Task: estimate the HSE06 on r2SCAN geometries result for an O atom (bonded to 2 In and 1 Ga; to 3 In and 1 Ga without the defect; 2.58 Å from the defect) at an O vacancy (charge +2; the missing O was bonded to 4 In; nearest metals In at 2.3 Å, In at 2.5 Å, In at 2.6 Å, In at 2.9 Å and In at 3.2 Å) in amorphous oxide with a metal composition of In:Ga:Zn = 3:2:1 (remark: such values missed their lab check; a learned potential made the glass).
Answer: ¹⁷O C_Q 4.11 MHz